DFT results

r2SCAN+rVV10 predicts that a tetragonal TaTe4 (100)/monoclinic LuTaO4 (11-1) stack (remark: this method failed a lab check: work of separation) has a work of separation of 0.37 J/m2. r2SCAN+rVV10 with HSE06 band edges gives monolayer WSSe (S side down) on Pd(111) (remark: this method failed a lab check: a barrier's change between two contacts, against spectra) an n-type Schottky barrier height of 0.879 eV and a p-type Schottky barrier height of 1.051 eV.